DFT results

NbWTe4 [Cm] by DFT-r2SCAN (remark: doubtful: it includes the strain energy of another functional's geometry) -> energy of formation -0.27 eV/atom
ZrVP [Pnma], (100) surface, 13.1 Å film by revPBE -> work function 4.12 eV
rhombohedral AgAu4 [R-3m, No. 166] by MACE-MPA-0 (machine-learned potential) -> energy of formation -0.02 eV/atom
HfZr2Se6 [P-3m1], neutral Hf vacancy, 36-atom cell, from the pure elements by SevenNet-0+D3(BJ) (machine-learned potential) -> defect formation energy 6.38 eV